Calculated properties

GGA-PBEsol run on Ti2SiGe in C2/m finished: N(E) within ~0.2 eV of EF = 0.535 states/eV per atom, mean Fermi speed = 3.399 10⁵ m/s
WC run on Au1 Mn1 Sb1 in I-4m2, No. 119 (remark: doubtful: it includes the strain energy of another functional's geometry) finished: E_f = 0.16 eV/atom